Simulation summary

two-dimensional WSe<sub>2</sub> monolayer, one impact of a neutral 25 eV Xe atom, normal incidence, impact parameter 0.51 Å to a topmost Se and 1.48 Å to W at 1.7 Å below the top, T = 0 K
functional: r²SCAN
remark: not checked against measurements; one trajectory, not a mean
lasting energy change (of the relaxed slab and whatever left it, at rest, over the untouched slab and the free projectile): 6.63 eV

Si(100)-2×1 fully covered by F-Si-Si-F dimers, one impact of a neutral 25 eV Xe atom, vertical incidence, aimed 0.1 Å from the highest Si, line passing 0.59 Å from an F at z = +1.5 Å and 0.10 Å from an Si at z = 0 (z up from the top), slab 0 K
functional: r²SCAN+rVV10 on r²SCAN geometries
remark: not checked against measurements; one trajectory, not a mean
lasting energy change (of the relaxed slab and whatever left it, at rest, over the untouched slab and the free projectile): 6.67 eV